SiH3SiH2 on the Co/Si-terminated (100) surface of CoSi at an initial CH2CHCH2 coverage of 3.4 nm⁻², 1.17 nm² cell / rev-vdW-DF2 (remark: the layer rearranges into a higher form than its reference, and a lower one may exist) / shortest bond from adsorbate Si to surface Co: 2.25 Å / shortest bond from adsorbate Si to surface Si: 2.56 Å / shortest bond from adsorbate H to surface Co: 1.51 Å / longest Si-H bond length within the adsorbate: 1.76 Å / Si-Si bond length within the adsorbate: 2.49 Å
a-InGaZnO (In:Ga:Zn = 2:3:1), In atom (bonded to 5 O; 3.24 Å from the defect) at an O vacancy holding one H (charge +1; as H on metal; the missing O was bonded to 1 In, 1 Ga and 1 Zn; nearest metals In at 1.7 Å, Zn at 2.1 Å, Ga at 2.4 Å, In at 3.2 Å and In at 3.4 Å) / HSE06 on r2SCAN geometries (remark: such values missed their lab check, which had only other elements; a learned potential made the glass; includes a lasting rearrangement of the glass) / quadrupole coupling C_Q of ¹¹⁵In: -140 MHz
Cl-covered In0.5Ga0.5As(110) at a coverage of 11.0 Cl atoms/nm², starting from the clean surface, reaction 1/2 Cl2(g) → Cl(surface), 1.46 nm² cell / rev-vdW-DF2//r2SCAN+rVV10 (remark: r2SCAN+rVV10 missed its lab check on metals; a rebuilt layer, which a real surface needn't reach; the alloy is an ordered stand-in) / mean reaction energy (from zero up to this coverage): -1.56 eV / mean reaction energy (from 8.2 per nm² up to this coverage): -1.27 eV
InGaZnO4:Lu (R3m, 11.1% substitution on the Zn site, [Lu] = 1.4×10²¹ cm⁻³), crystal with Ga and Zn in separate layers, periodic array of neutral dopants, at the undoped r2SCAN lattice, no spin-orbit coupling / TASK on r2SCAN geometries (remark: not checked against measurements) / number of free electrons per dopant: 1
second transition state of the HF wet etch step cutting the Sn-N bond of Sn(OH)3-NHSn(OH)3, a cluster standing in for the oxidised surface of tin nitride, 3 further explicit waters, etchant at 1 mol/L, a path on which the metal first binds the new group; at this point: Sn-N breaks and H transfer / B3LYP-D4/C-PCM / Sn-N distance (bond to the leaving group): 3.173 Å / magnitude of the imaginary frequency: 123 cm-1
hexagonal lanthanum(III) oxide, Sb dopant on a La site (Sb_La), net spin 1 μB at charge +1 and 0 μB at charge 0 / HISS (remark: one charge is never the lowest (negative U); such values missed their lab check) / emission width at 0 K (electron capture at charge +1): 0.57 eV
HF-mediated Si–O bond scission in the SiO2 model cluster Si(OH)2F-OSiH3 in water, 6 further explicit waters, etchant at 1 mol/L, associative path / LC-ωPBE-D3(BJ)/SMD//B3LYP-D4 (remark: this method missed its lab check) / Gibbs energy barrier at 25 °C (largest rise from the reactants or any minimum reached first): 42.4 kJ/mol / log10 of the Eyring rate per bond in s⁻¹ (25 °C, 1 mol/L of etchant): 5.4
a bilayer of H-WSeTe (Te-W-Se from the bottom) on H-WSeTe (Se-W-Te from the bottom) in AbA BaB stacking, sites lettered from the bottom, anions in capitals / r2SCAN+rVV10 (remark: not checked against measurements) / valence band maximum relative to the vacuum above (at K): -5.458 eV / share of the valence band maximum on layer 1 from the bottom: 50 % / share of the valence band maximum on layer 2 from the bottom: 50 % / conduction band minimum relative to the vacuum above (at 0.58 of the way from Γ to K): -4.129 eV / share of the conduction band minimum on layer 1 from the bottom: 50 % / share of the conduction band minimum on layer 2 from the bottom: 50 %
wurtzite CdSe (P63mc) with Br on 2.78% of the Se sites (4.9×10²⁰ cm⁻³), periodic array of neutral dopants, at the undoped r2SCAN+rVV10 lattice, no spin-orbit coupling / LAK on r2SCAN geometries (remark: not checked against measurements) / shift of the valence band edge on doping (aligned at the host's cores): -0.033 eV / spectral weight kept by the valence band edge: 94 % / share of the valence band edge on Br: 0.3 % / shift of the conduction band edge on doping (aligned at the host's cores): -0.051 eV / spectral weight kept by the conduction band edge: 99 % / share of the conduction band edge on Br: 0.8 %
gaseous Sn(OH)(OiPr), name: hydroxo(isopropoxo)tin / G0W0@ωB97X-D3(BJ)//ωB97X-D3(BJ) (remark: not checked against measurements) / binding energy of occupied level 8 (counted from the highest, with levels of like energy grouped): 13.8 eV / binding energy of occupied level 9 (counted from the highest, with levels of like energy grouped): 13.9 eV / binding energy of occupied level 10 (counted from the highest, with levels of like energy grouped): 14.7 eV / binding energy of occupied level 11 (counted from the highest, with levels of like energy grouped): 15.3 eV / binding energy of occupied level 12 (counted from the highest, with levels of like energy grouped): 16.1 eV / binding energy of occupied level 13 (counted from the highest, with levels of like energy grouped): 17.0 eV
bare monoclinic ZrO2(001), C atom (in CH3O; bonded to 3 H and O) of reacted MeOH (split into CH3O (on Zr) and H (on O)), coverage 0.93 per nm² / r2SCAN+rVV10 (remark: the surface is metastable, as it has a lower form; other products may be lower) / bond length C-H: 1.09 Å / bond length C-O: 1.42 Å / height above the adsorbate-free surface's top heavy atom: 1.7 Å
the aqueous cleavage of the Ge-Ge bond of Ge(OH)2-Ge on an edge of a ten-atom cage cut from germanium and capped with H, as on a (100) face (a cluster model of germanium) by HF2⁻, 3 further explicit waters, etchant at 1 mol/L, associative path / LC-ωPBE-D3(BJ)/SMD//B3LYP-D4 (remark: this method missed its lab check; ωB97M-V's barriers for Ge and SiGe are far above those from measured etch rates) / Gibbs energy barrier at 25 °C (largest rise from the reactants or any minimum reached first): 132.7 kJ/mol / log10 of the Eyring rate per bond in s⁻¹ (25 °C, 1 mol/L of etchant): -10.5
anatase TiO2(001) hydroxylated to 4.7 terminal OH groups/nm², O atom (bonded to Mo) of intact adsorbed MoOCl4, coverage 0.78 per nm² / r2SCAN ΔSCF on r2SCAN+rVV10 geometries (remark: not checked against measurements; the real surface's full reconstruction is left out) / initial-state part of the O 1s shift (relative to O bonded to Mo in gaseous MoOCl4): -0.36 eV
amorphous Ga2O3, O atom (bonded to 3 Ga; 3.44 Å from the defect) (the higher in coupling of 2 such) at an O vacancy (charge +2; the missing O was bonded to 3 Ga; nearest metals Ga at 2.1 Å, Ga at 2.2 Å, Ga at 3.0 Å, Ga at 3.1 Å and Ga at 3.3 Å) / r2SCAN (remark: such values missed their lab check; a learned potential made the glass) / quadrupole coupling C_Q of ¹⁷O: 5.18 MHz / field-gradient asymmetry η: 0.49
CO-precovered Ru(0001) (9.8 CO per nm²) with adsorbed CH3CH2O, 1.02 nm² cell / optB88-vdW//rev-vdW-DF2 (remark: the same calculation in rev-vdW-DF2 missed its lab check on clean surfaces) / formation energy (against CH4(g), H2O(g) and H2(g)): 0.63 eV / change in adsorption energy from the clean surface (positive if weaker): 0.01 eV
reaction Ru(tmm)(CO)3* → Ru(CH2C(CH)CH2)(CO)3* + H* on Al-terminated RuAl(100) precovered with 14.9 Al per nm², 1.61 nm² cell, tmm: trimethylenemethane / harmonic transition-state theory on r2SCAN+rVV10//rev-vdW-DF2 (remark: the same calculation in rev-vdW-DF2 missed its lab check on clean surfaces' barriers; the surface itself rearranges; an adsorbed state may be short-lived; the layer is metastable; a lower path, on which other bonds change too, may exist; may be too fast, as any rise to the separated fragments isn't counted) / log10 of the forward rate constant in s⁻¹ (200 °C): -10.0 / log10 of the forward rate constant in s⁻¹ (300 °C): -5.4 / log10 of the forward rate constant in s⁻¹ (400 °C): -2.1
zinc-blende boron nitride, migration of the Au interstitial, path: the lowest for long-range travel, charge -1 / r2SCAN (remark: not checked against measurements) / lowest principal value of the saddle's elastic dipole less the ground state's orientation average (positive if it expands the crystal): -11.6 eV / middle principal value of the saddle's elastic dipole less the ground state's orientation average (positive if it expands the crystal): 5.7 eV / highest principal value of the saddle's elastic dipole less the ground state's orientation average (positive if it expands the crystal): 26.2 eV
extra tin atom in phosphosilicate glass with a 1:8 P-to-Si ratio, Fermi level at mid-gap / r2SCAN+rVV10 on r2SCAN geometries (remark: not checked against measurements; the glass is a bond-switching model; no lower charge was tried) / most stable charge state: 0.00 e
MgZn7Se8 (F-43m), interstitial Mn, an ordered alloy, with the pure elements as reservoirs / r2SCAN with HSE06 band edges (remark: a lower state may be missing; not checked against measurements) / formation energy with Fermi level in mid gap: 0.90 eV / most stable charge with Fermi level in mid gap: 2 e
reaction of adsorbed Hf(NH2)Br2 to give adsorbed Hf(HBr)(NH)Br on a slab of HfN(100) terminated by Hf/N / RPBE//rev-vdW-DF2 (remark: the path's real top is probably higher; probably too high; only an estimate, as no saddle converged) / activation barrier from the adsorbed reactant: 2.02 eV
one S atom on isolated single-layer h-BN with a tetravacancy (N + 3 nearest neighbours) whose 6 rim atoms are O-substituted, at the transition state for passing through / r2SCAN+rVV10 (remark: a lower path may be missing) / distance from the sheet's mid-plane: 0.01 Å / Bader charge of S: -0.07 e / magnetic moment in the PAW sphere of S: 1.15 μB / shortest distance from the guest S to the sheet's O: 2.61 Å / shortest distance from the guest S to the sheet's B: 2.96 Å / largest displacement of an atom of the sheet: 0.39 Å
gallium zinc oxide (amorphous, 1 Ga per 2 Zn), Ga atom (bonded to 4 O; 3.11 Å from the defect) at an O vacancy holding one H (charge -1; as H on metal; the missing O was bonded to 4 Zn; nearest metals Zn at 1.8 Å, Zn at 1.8 Å, Zn at 2.0 Å, Zn at 2.2 Å and Ga at 3.1 Å) / r2SCAN (remark: such values missed their lab check; a learned potential made the glass; it may ionize in a larger cell; metals trap two of the electrons, and in HSE06 such forms are almost never as stable as charge +1) / quadrupole coupling C_Q of ⁷¹Ga: 10.8 MHz / field-gradient asymmetry η: 0.28
a-InGaZnO (In:Ga:Zn = 3:2:1), O atom (neighbours Ga at 1.81 Å (which has 4 O), Zn at 1.94 Å (3 O), In at 2.09 Å (5 O); 2.86 Å from the defect) at an O vacancy (charge 0; the missing O was bonded to 1 Ga and 3 Zn; nearest metals Zn at 1.6 Å, Ga at 1.7 Å, Zn at 2.3 Å, Zn at 2.5 Å and In at 3.2 Å) / r2SCAN (remark: not checked against measurements; a learned potential made the glass; with the core hole its sign may differ) / initial-state O 1s binding-energy shift (relative to its element's mean in the defect-free film): 0.05 eV / initial-state O 1s binding-energy shift (relative to the same atom without the defect): 0.36 eV
amorphous In-Zn oxide (In:Zn = 1:3), O atom (bonded to 2 In and 2 Zn; 3.82 Å from the defect) at an O vacancy holding one H (charge -1; as H on metal; the missing O was bonded to 1 In and 3 Zn; nearest metals Zn at 1.5 Å, Zn at 1.9 Å, In at 2.2 Å, Zn at 2.7 Å and Zn at 2.9 Å) / HSE06 on r2SCAN geometries (remark: such values missed their lab check; a learned potential made the glass; it may ionize in a larger cell; metals trap two of the electrons, and in HSE06 such forms are almost never as stable as charge +1) / quadrupole coupling C_Q of ¹⁷O: 1.60 MHz